binary-encounter-Bethe (BEB) theory on G0W0 levels//ωB97X-D3(BJ) run on gaseous Rh(MeCp)(CO), name: carbonyl(methylcyclopentadienyl)rhodium (remark: not checked against measurements; a ground state's spin is unsure) finished: total electron-impact ionization cross section at 8 eV = 0.328 Å², total electron-impact ionization cross section at 10 eV = 1.40 Å², total electron-impact ionization cross section at 12 eV = 2.93 Å², total electron-impact ionization cross section at 15 eV = 5.50 Å², total electron-impact ionization cross section at 20 eV = 10.7 Å², total electron-impact ionization cross section at 30 eV = 18.1 Å²
r2SCAN run on vanadium nitride (VN) (space group P-6m2), fluorine trapped by the nitrogen vacancy, F next to 6 V and 8 N finished: vibrational energy ħω of F in the fixed host (lowest of three modes) = 50 meV, vibrational energy ħω of F in the fixed host (middle of three modes) = 50 meV, vibrational energy ħω of F in the fixed host (highest of three modes) = 50 meV
ωB97M-V/SMD//B3LYP-D4 with 12 explicit outer waters and a learned potential's vibrations run on aqueous conversion of [Fe(C8H4O4)(H2O)4]⁺ (octahedral, sextet, ligand bound by 2 carboxyl O) to [Fe(C8H5O4)(OH)(H2O)4]⁺ (octahedral, sextet, ligand bound by 1 carboxyl O, protonated at carboxyl O), balanced by liquid water; ligand, in any protonation state: phthalate (remark: not checked against measurements; unsure by about 10 kJ/mol) finished: standard Gibbs energy change at 25 °C = 11.0 kJ/mol
r2SCAN ΔSCF on r2SCAN+rVV10 geometries run on AlN(10-10), with one NH2 on each top Al and one H on each top N, Cl atom (in Cl3Si; bonded to Si; Cl-Si 2.09 Å; one of 2 alike) of the adsorbed product of the step N-H* + SiCl4 → N-SiCl3* + HCl, coverage 1.08 per nm² (remark: its lab check passed, but had no case like this; the product may have lower forms) finished: core-level Cl 2p3/2 binding energy (from the vacuum level of the adsorbate-free surface, calibrated to one measured line) = 203.11 eV
r2SCAN ΔSCF run on amorphous In-Ga-Zn oxide (In:Ga:Zn = 1:3:6), Zn atom (neighbours O at 1.84, 1.85 and 1.96 Å; nearest metal Zn at 2.96 Å; 2.01 Å from the defect) at an O vacancy (charge +2; the missing O was bonded to 1 Ga and 3 Zn; nearest metals Zn at 2.0 Å, Zn at 2.0 Å, Ga at 2.2 Å, Zn at 2.8 Å and Ga at 3.0 Å) (remark: not checked against measurements; a learned potential made the glass; includes a lasting rearrangement of the glass; without the cell's charged background, about 0.2 eV higher per unit of positive charge) finished: core-level Zn 2p binding-energy shift (relative to its element's mean in the defect-free film) = 1.06 eV
r2SCAN run on cadmium telluride (CdTe) (space group F-43m), in hydrostatic tension (remark: not checked against measurements; in r2SCAN an instability sets in before the peak) finished: ideal hydrostatic tensile strength (first peak of the true stress) = 6.29 GPa, engineering mean linear strain at the peak stress = 14 %, ratio of the ideal strength to the triaxial modulus 3B = 0.052
r2SCAN+rVV10 with HSE06 band edges run on In3AlAs4 (space group P-43m), Br on As's site, an ordered alloy finished: highest stable charge = 2 e, lowest stable charge = 0.00 e
r2SCAN run on palladium (Pd) (space group Fm-3m), in shear on (111) along [-1-12], other stresses relaxed (remark: a lower, probably false magnetic state was set aside; past the first instability in r2SCAN) finished: lowest phonon frequency (over a small supercell's wavevectors without the translations, negative if imaginary, at 10.5% shear strain) = 2.27 THz, lowest phonon frequency (over a small supercell's wavevectors without the translations, negative if imaginary, at 14% shear strain) = 1.81 THz, lowest phonon frequency (over a small supercell's wavevectors without the translations, negative if imaginary, at 17.5% shear strain) = 1.20 THz, lowest phonon frequency (over a small supercell's wavevectors without the translations, negative if imaginary, at 22.8% shear strain) = -0.73 THz
PBEsol run on beta-silicon carbide, S interstitial migration, path: the lowest for long-range travel, charge 0 (remark: depends on the cell's size; not checked against measurements) finished: migration barrier = 1.19 eV, migration volume (positive if pressure raises the barrier) = 0.8 Å³, slope of the migration barrier with tensile biaxial strain in the (001) plane (minimum over orientations) = -65 meV/%, slope of the migration barrier with tensile biaxial strain in the (001) plane (maximum over orientations) = 90 meV/%, slope of the migration barrier with tensile strain under uniaxial stress along [110] (minimum over orientations) = -63 meV/%, slope of the migration barrier with tensile strain under uniaxial stress along [110] (maximum over orientations) = 158 meV/%
PBEsol run on sigma-5 (310)[001] symmetric tilt grain boundary in fcc Cu with Pt impurity, one solute atom per 0.81 nm² (remark: only its sign in r2SCAN was checked against measurements) finished: Rice-Wang change in the work of separation per solute atom (negative if embrittling) (solute at its most stable site on either fracture surface) = 0.31 eV
ωB97M-V/SMD//B3LYP-D4 with no outer waters run on In(H3SiO4)2(H2O)5⁺ (aq), pentagonal bipyramidal, singlet, ligand bound by 2 O, protonated at O ×6; ligand, in any protonation state: silicate finished: HOMO energy = -11.149 eV, LUMO energy (may be a diffuse state) = 0.118 eV, continuum solvation energy = -369.6 kJ/mol, dipole moment (about the center of mass) = 8.41 D
r2SCAN run on molybdenum (Mo) (space group Im-3m), Ni_Mo-C_i pair, 108-site supercell, 1.83 Å apart, sharing 4 host neighbours, C beside 5 Mo finished: change in the relaxation volume on pairing = -2.4 Å³, largest displacement of a host atom = 0.32 Å, Bader charge of Ni = -0.31 e, shortest Ni-Mo distance = 2.57 Å, displacement of Ni off the lattice site = 0.42 Å, Bader charge of C = -1.37 e
r2SCAN+rVV10//rev-vdW-DF2 run on Cp adsorbed on Ir(211) precovered with 5.5 O per nm², 1.09 nm² cell (remark: the same calculation in rev-vdW-DF2 missed its lab check on clean surfaces) finished: formation energy (against CH4(g) and H2(g)) = 4.73 eV, change in adsorption energy from the clean surface (positive if weaker) = 1.19 eV
LC-ωPBE-D3(BJ)/SMD//B3LYP-D4 with no outer waters run on aqueous conversion of [Hf(C2H4NO2)(OH)2(H2O)3]⁺ (pentagonal bipyramidal, singlet, ligand bound by 1 amine N and 1 carboxyl O) to [Hf(C2H5NO2)(OH)3(H2O)2]⁺ (octahedral, singlet, ligand bound by 1 carboxyl O, protonated at amine N), balanced by liquid water; ligand, in any protonation state: glycinate (remark: not checked against measurements) finished: standard Gibbs energy change at 25 °C = 0.6 kJ/mol
rev-vdW-DF2 run on reaction H2* + Cl* → HCl* + H* on Si-terminated PtSi(011) (axes b < a < c) precovered with 6.3 Cl per nm², 1.58 nm² cell (remark: this method missed its lab check on clean surfaces' barriers) finished: energy of the transition state less that on the clean surface, both relative to the gas = 1.01 eV
DD-PBE0 on HSE06 geometries run on diamond cubic Si (space group Fd-3m), Zn on Si's site next to interstitial Cr, charge -1, spin 5/2, about C3v symmetry, nucleus: Si with 4 Si at 2.36 to 2.41 Å and 1 Cr at 2.77 Å, 2.77 Å from the atom with the most spin, mean of 3 alike (remark: the isotropic part lacks core polarization) finished: isotropic ²⁹Si hyperfine coupling a = 2.63 MHz, axial ²⁹Si hyperfine coupling b (A∥ = a + 2b) = -1.34 MHz
r2SCAN+rVV10 run on single Y atom on freestanding 1T-PtS2 monolayer with two S vacancies at nearest sites on opposite faces, at the transition state for passing through finished: deformation energy of the sheet = 4.25 eV
HSE06 run on V_O near the interface of m-HfO2 (001) over amorphous SiO2, 2.2 Å into the amorphous SiO2 from interface 1, total charge 0, reaction: among the atoms of Si-Si + NH3, a step that breaks Si-Si and N-H and forms Hf-O, Hf-N, Hf-O, Si-O and Si-H (remark: one path at one site in one model; not checked against measurements) finished: reaction energy (final less initial state) = -2.26 eV
ωB97M-V//r2SCAN+rVV10 with a CCSD(T) cluster correction run on otherwise H-terminated diamond(001)-(2×1) surface, reaction F* + H* → HF(g) (recombinative desorption) at the two atoms of one dimer (C-F and C-H), 1.01 nm² cell (remark: r2SCAN+rVV10 missed its lab check on barriers) finished: activation barrier = 3.76 eV, reverse barrier (from the adsorbed products) = 1.12 eV
HSE06-D3(BJ) run on NH2-terminated α-cristobalite SiO2(101) (4.9 NH2/nm²), band of the free N-H stretch of weakly hydrogen-bonded NH2 bonded to Hf and Si (one mode per cell) at the reacting site after the step N-H* + HfCl4 → N-HfCl3* + HCl, 1.6 nm² cell (remark: not checked against measurements; one of several forms of this termination; the product may have lower forms) finished: infrared intensity (per cell, field normal to the surface) = 12 km/mol
r2SCAN ΔSCF on r2SCAN+rVV10 geometries run on α-Al2O3(0001) chlorinated to 5.1 terminal Cl and 5.1 bridging OH per nm², surface Cl atom (bonded to Hf of the adsorbate; accepting an H bond from O; level with the adsorbate-free surface's top heavy atom) beside the adsorbed product of the step O-H* + Hf(NEtMe)4 → O-Hf(NEtMe)3* + HNEtMe, coverage 0.73 per nm² (remark: its lab check passed, but had no case like this; the product may have lower forms) finished: core-level Cl 2p3/2 binding energy (from the vacuum level of the adsorbate-free surface, calibrated to one measured line) = 205.14 eV
LAK with a full core hole on r2SCAN geometries run on amorphous In-Ga-Zn-O (In:Ga:Zn = 1:3:2), O atom (neighbours Zn at 1.98 Å (which has 5 O), In at 2.05 Å (5 O), In at 2.14 Å (6 O), In at 2.21 Å (6 O)), defect-free, quenched sample 6, 1 eV broadening, energy scale calibrated to ZnO's measured peak (remark: such values missed their lab check; a learned potential made the glass) finished: onset of the O K-edge absorption (where the cross-section reaches 0.25 Mb) = 532.06 eV, centroid of the O K-edge absorption (over 528 to 548 eV) = 538.61 eV, peak energy of the O K-edge absorption (1st of 3 peaks) = 533.9 eV, peak energy of the O K-edge absorption (2nd of 3 peaks) = 537.7 eV, peak energy of the O K-edge absorption (3rd of 3 peaks) = 540.4 eV
PBEsol ΔSCF on r2SCAN geometries run on (001)-oriented monoclinic HfO2 between two (111)-oriented TiN electrodes, Ti atom (bonded to 1 H at 1.95 Å, 3 N at 2.03 to 2.10 Å and 1 O at 2.21 Å; bonded to the added H; in the electrode's outer plane) at interstitial H (0.9 Å outside the electrode's outer plane) in a stack (remark: atoms' shifts narrowly missed their lab check; one small model of the interface) finished: core-level Ti 2p3/2 binding energy (from the Fermi level, calibrated to one measured line) = 455.11 eV, core-level Ti 2p binding-energy shift (relative to the mean line inside the electrode without the defect) = -0.53 eV, initial-state part of the Ti 2p shift (relative to the mean line inside the electrode without the defect) = -0.40 eV, final-state (screening) part of the Ti 2p shift (relative to the mean line inside the electrode without the defect) = -0.13 eV
TASK run on Ge on Si's site with added H near the interface of nitrided SiO2 on the polar faces of 4H-SiC, 3.2 Å into the 4H-SiC from interface 1, the Si face, (0001), of 4H-SiC against nitrided SiO2 (remark: one site in one model; a metastable level in HSE06; the same calculation in HSE06 missed its lab check) finished: transition level above valence band of 4H-SiC (+1/0) = 1.90 eV, transition level above valence band of 4H-SiC (0/-1) = 1.64 eV
RPBE ΔSCF on r2SCAN+rVV10 geometries run on TiN(111), with a full layer of NH in the places of the next N, surface N atom (bonded to H and 3 Ti, and to Ti of the adsorbate; 0.1 Å above the adsorbate-free surface's top heavy atom; one of 2 alike) beside the adsorbed product of the step N-TiCl3* + H → N-TiCl2* + HCl (earlier: TiCl4 binds at N-H and loses Cl as HCl), coverage 1.08 per nm² (remark: its lab check passed, but had no case like this; an idealized termination; the product may have lower forms) finished: core-level N 1s binding energy (from the Fermi level, calibrated to one measured line) = 397.11 eV, core-level N 1s binding-energy shift (relative to the substrate's own line) = -0.11 eV
PBEsol run on CuInP2Se6 monolayer isostructural with monolayer CuInP2S6, at +4% biaxial strain, in a form with no polar shift, on the polar form's lattice (remark: not checked against measurements) finished: energy relative to the polar form = 158.51 meV per 10-atom cell
r2SCAN+rVV10 run on Ge(110) with a single hydrogen atom chemisorbed on each first-layer germanium atom, etch step (*Ge)(*GeH)Ge(OH)2 + H2O(g) + NH3(g) → (*Ge)Ge(OH)3 + *GeH2 + NH3(g) (H2O breaking the Ge-Ge chain bond, with NH3 as the proton's relay; once the site has reacted with 1 H2O), 1.36 nm² cell finished: lower bound on the transition state's imaginary frequency = 748 cm-1
r2SCAN molecular dynamics run on BN (space group F-43m), recoiling B atom, bonded to 4 N, 184-atom cell at 0 K, kicked along [-1 -0.72 0.65], 11° from pointing at a bonded neighbour, on a line that passes 0.3 Å from the N atom 1.5 Å ahead, one trajectory after a recoil of 35.7 eV finished: number of vacant B sites left = 0.00, number of vacant N sites left = 1, number of atoms left out of place (interstitial, shifted or on another element's site) = 2, number of atoms that took a like atom's site = 0.00, final distance of the struck atom from its site = 0.0 Å
PW6B95-D3(BJ)//ωB97X-D3(BJ) run on exchange reaction SiH(CH3)3(g) + GeH4(g) → SiH2(CH3)2(g) + GeH3CH3(g) (remark: not checked against measurements) finished: activation enthalpy at 298 K (from separated reactants, singlet path) = 312.7 kJ/mol
LAK on r2SCAN geometries run on amorphous In-Ga-Zn-O (In:Ga:Zn = 4:2:3), O atom (bonded to 2 In, 1 Ga and 1 Zn; 3.04 Å from the defect) at an O vacancy (charge 0; the missing O was bonded to 1 In, 1 Ga and 1 Zn; nearest metals Ga at 1.7 Å, Zn at 1.9 Å, In at 2.4 Å, Zn at 3.0 Å and Zn at 3.5 Å) (remark: such values missed their lab check; a learned potential made the glass) finished: quadrupole coupling C_Q of ¹⁷O = 2.62 MHz
HSE06 (partly with r2SCAN force constants) + T-matrix and Boltzmann transport run on MgO (space group Fm-3m), As on Mg's site, neutral, 1 unpaired electron, 1e20 defects/cm³ (remark: the same calculation in r2SCAN missed its lab check; leaves out scattering by the defect's spin or reorientation) finished: lattice thermal conductivity at 300 K (free paths limited by boundaries to 20 nm) = 16.0 W/(m K), lattice thermal conductivity at 300 K (free paths limited by boundaries to 100 nm) = 23.6 W/(m K), lattice thermal conductivity at 300 K (free paths limited by boundaries to 1000 nm) = 30.2 W/(m K)
r2SCAN run on amorphous Ga-Zn oxide (Ga:Zn = 2:1), O atom (bonded to 3 Ga; 2.47 Å from the defect) at interstitial H (charge -1; as a hydroxyl; nearest metals Ga at 2.4 Å, Zn at 2.5 Å, Zn at 3.1 Å, Ga at 3.1 Å and Zn at 3.2 Å) (remark: such values missed their lab check; a learned potential made the glass; it may ionize in a larger cell; metals trap two of the electrons) finished: quadrupole coupling C_Q of ¹⁷O = 5.85 MHz, field-gradient asymmetry η = 0.43